Computed values

crystal, symmetry, theory, result
ZrNbSi, Pnma, DFT-r2SCAN, unscreened plasma frequency ωp from the r²SCAN functional 3.03 eV; ρ(300 K) for 8 nm × 8 nm wire from r2SCAN 38.9 μΩ cm; r2SCAN electron-phonon resistivity at 77 K in the Ziman approximation 4.26 μΩ cm; Drude mean free time of electrons at 300 K from the r2SCAN functional 14.0 fs; temperature coefficient of the phonon-limited resistivity at 300 K in r2SCAN 0.388 % per K; ρ_max/ρ_min over crystal directions in r2SCAN 2.27
Nb2InC MAX phase, "P6_3/mmc, No. 194", DFT-r2SCAN, unscreened plasma frequency ωp from the r²SCAN functional 4.24 eV; ρ(300 K) for 8 nm × 8 nm wire from r2SCAN 32.8 μΩ cm; r2SCAN electron-phonon resistivity at 77 K in the Ziman approximation 2.84 μΩ cm; Drude mean free time of electrons at 300 K from the r2SCAN functional 11.3 fs; temperature coefficient of the phonon-limited resistivity at 300 K in r2SCAN 0.402 % per K; ρ_max/ρ_min over crystal directions in r2SCAN 2.06
MgIr2Be2, "P4/mbm, No. 127", "the bands' velocities (r2SCAN, with PBEsol's spin-orbit correction)", unscreened plasma frequency ωp from the r²SCAN functional 2.93 eV
ScPtZn, Cmcm, "the bands' velocities (r2SCAN, with PBEsol's spin-orbit correction)", unscreened plasma frequency ωp from the r²SCAN functional 4.50 eV
Ti5Sn2C3, "R-3m, No. 166", "the bands' velocities (r2SCAN, with PBEsol's spin-orbit correction)", unscreened plasma frequency ωp from the r²SCAN functional 4.04 eV
Hf5N4, "R-3m, No. 166", DFT-r2SCAN, unscreened plasma frequency ωp from the r²SCAN functional 3.61 eV; ρ(300 K) for 8 nm × 8 nm wire from r2SCAN 94.6 μΩ cm; r2SCAN electron-phonon resistivity at 77 K in the Ziman approximation 11.75 μΩ cm; Drude mean free time of electrons at 300 K from the r2SCAN functional 4.8 fs; temperature coefficient of the phonon-limited resistivity at 300 K in r2SCAN 0.396 % per K; ratio of the resistivity along the least conductive direction to that along the most conductive 1.13
Ti6C5, "C2/m, No. 12", DFT-r2SCAN, unscreened plasma frequency ωp from the r²SCAN functional 3.46 eV; ρ(300 K) for 8 nm × 8 nm wire from r2SCAN 28.6 μΩ cm; r2SCAN electron-phonon resistivity at 77 K in the Ziman approximation 0.55 μΩ cm; Drude mean free time of electrons at 300 K from the r2SCAN functional 25.2 fs; temperature coefficient of the phonon-limited resistivity at 300 K in r2SCAN 0.543 % per K; ratio of the resistivity along the least conductive direction to that along the most conductive 1.35
BiSc6Se5, "C2/m, No. 12", DFT-r2SCAN, unscreened plasma frequency ωp from the r²SCAN functional 3.42 eV; ρ(300 K) for 8 nm × 8 nm wire from r2SCAN 86.9 μΩ cm; r2SCAN electron-phonon resistivity at 77 K in the Ziman approximation 13.79 μΩ cm; Drude mean free time of electrons at 300 K from the r2SCAN functional 5.5 fs; temperature coefficient of the phonon-limited resistivity at 300 K in r2SCAN 0.353 % per K; ratio of the resistivity along the least conductive direction to that along the most conductive 1.54